Computed values

[PET-OMat-S (machine-learned potential)] Si4C3Ge (space group P-4m2, no. 115): energy of formation = 0.06 eV/atom
[SCAN] Pb2HfTiO6 (space group R3m) (remark: doubtful: it includes the strain energy of another functional's geometry): energy of formation = -2.68 eV/atom
[PBE+D3(BJ)] Re4Se5Te3 (space group P3m1, no. 156): energy of formation = 0.03 eV/atom
[TPSS] Cs2ClBr (space group R-3m, no. 166): energy of formation = -1.97 eV/atom
[rSCAN] LaRhSn3 (space group I4mm) (remark: doubtful: it includes the strain energy of another functional's geometry): energy of formation = -0.69 eV/atom
[PBE+U] Li3Mn2Ni5O12 (space group C2): energy of formation = -1.54 eV/atom
[SCAN] ZnO (space group P63/mmc, no. 194) (remark: doubtful: it includes the strain energy of another functional's geometry): energy of formation = -1.36 eV/atom; vs observed: ZnO (zincite, P63mc): formation enthalpy = -348.3 kJ/mol (298 K)
[PBE+D3(BJ)] TaZr2SnSe3S5 (space group P3m1): energy of formation = -0.98 eV/atom